We ran DFT (r2SCAN) on a (100)-oriented surface of TaAsP in C2/m, #12 (d_slab = 8.0 Å) (remark: doubtful: it includes the strain energy of another functional's geometry) and found that its surface energy γ is 1.45 J m⁻². When a (111)-oriented surface of awaruite (Ni3Fe) (d_slab = 8.2 Å) is calculated with MEAM (force field), the surface energy γ is 1.92 J m⁻². When the (001) surface of rock-salt HfN in Fm-3m (4.5 Å film) is calculated with PET-OMAD-S (machine-learned potential), the surface energy γ is 1.47 J m⁻². We ran PBE+D4 on a (11-20)-oriented surface of MgCdSSe in R3m, #160 (d_slab = 8.3 Å) (remark: doubtful: it includes the strain energy of another functional's geometry) and found that its surface energy γ is 0.56 J m⁻². We ran CHGNet 0.3.0 (machine-learned potential) on a (110)-oriented surface of FeCo3 in P4/mmm, #123 (d_slab = 5.3 Å) and found that its surface energy γ is 1.64 J m⁻². We ran DFT (r2SCAN) on the (010) surface of HfWO4 in Cmmm (14.0 Å film) (remark: doubtful: it includes the strain energy of another functional's geometry) and found that its surface energy γ is 0.91 J m⁻². When the (010) surface of PtPdSe2S2 in P21/c (5.6 Å film) is calculated with DFT (PBE) (remark: doubtful: it includes the strain energy of another functional's geometry), the surface energy γ is 0.67 J m⁻². We ran DFT (PBE) on a (10-10)-oriented surface of TaMoN2 in P-3m1, #164 (d_slab = 7.4 Å) (remark: doubtful: it includes the strain energy of another functional's geometry) and found that its surface energy γ is 2.00 J m⁻².